Computed values

Compound & Symmetry & Case & Method & Remark & Result \\
\hline
NiAl & No. 221 & randomly distributed Ni_Al substitutional defects, defect-to-lattice-site ratio 6.1:100, corresponding to 12% of the aluminum positions & PBEsol & - & minimum Al–Al nearest-neighbor distance 2.79 Å; shortest Al–Ni distance 2.35 Å; minimum Ni–Ni nearest-neighbor distance 2.40 Å \\
TiC & Fm-3m & Zn on Ti's site, rich limits set by the pure elements or spontaneous vacancies, ignoring other compounds & optB86b-vdW on r²SCAN geometries & not checked against measurements & Zn impurity formation energy in the Ti-rich limit, referenced to bulk Zn 5.26 eV; Zn impurity formation energy in the C-rich limit, referenced to bulk Zn 4.40 eV \\
clean monoclinic HfO$_2$(001) surface & - & surface O atom (bonded to 2 Hf, and to Mo of the adsorbate; level with the adsorbate-free surface's top heavy atom) beside intact adsorbed MoO2Cl2, surface coverage 0.95 nm⁻² & r²SCAN on r²SCAN+rVV10 geometries & the surface is metastable, as it has a lower form; partly dissociated, with a bond stretched by over 18%; at best metastable, as a reacted form is lower; a bond of the surface opens & Q$_{Bader}$ of O (ground state) -1.28 e; final-state partial charge on O from Bader analysis, including the charge of the core hole -0.79 e \\
BaIr$_2$B$_2$ & No. 139 & r2SCAN-optimized geometry & LAK + Boltzmann transport with a constant mean free path & the same calculation in r2SCAN missed its lab check & ordinary low-field Hall coefficient R$_H$ for B ∥ a at 295 K (negative for electrons) -9.63 ×10⁻¹⁰ m³/C; ordinary Hall coefficient R$_0$ in the low-field limit (T = 295 K, H ∥ c, negative for electrons) 12.7 ×10⁻¹⁰ m³/C; directional mean of the ordinary Hall coefficient for ω$_{cτ}$ ≪ 1 at 295 K (R$_H$ < 0 for electrons) -2.19 ×10⁻¹⁰ m³/C \\
polar orthorhombic (Pca21) Hf0.5Zr0.5O2 with La on 6.25% of the cation sites and compensating vacancies on 1.56% of the O sites & - & (001) film at +2% biaxial strain, one quasi-random Hf15Zr15La2O63 cell, uniform polarization reversal through the tetragonal structure & HSE06 on r²SCAN+rVV10 geometries & not checked against measurements; the tetragonal structure is no minimum here, so the path may pass by others & switching barrier E$_b$ 53.1 meV per formula unit \\
Nb at the (10-12)[1-210] symmetric tilt grain boundary in hcp Ru & - & one solute atom per 0.69 nm² & PBEsol & the same calculation in r2SCAN missed its lab check & E$_{seg}$ at the most favorable segregation site, relative to a substitutional site in bulk Ru (negative if bound) -0.62 eV \\
WF6 adsorbed on hydroxylated rutile SnO2(110), with 4.7 terminal OH and 4.7 bridging OH per nm² & - & coverage 0.78 per nm², intact & r²SCAN+rVV10 & not checked against measurements; depends on the slab's thickness & energy of adsorption, negative when adsorption is favorable -0.64 eV \\
adsorbed Co(CH$_2$CHCH$_2$) on the Si-terminated (111) surface of CoSi$_2$ at a preadsorbed Si coverage of 16.1 atoms nm⁻² & - & surface cell area 1.12 nm² & rev-vdW-DF2 & - & net Bader charge of the adsorbate -0.33 e; work-function difference between the surface with and without the adsorbate -0.60 eV; ω$_{max}$ of the adsorbate (harmonic) 3109 cm⁻¹ \\